Crystal  Symmetry  Case  experimental value  Theory  Effective mass of electrons [m0]
TiO₂  P3₂21  uniaxially strained by +1.6% along [11̄00], zero transverse strain  unstrained TiO2 (anatase, I41/amd): electron mass = 1 m_e (smallest effective mass, slightly oxygen-deficient)  PBEsol+U  1.40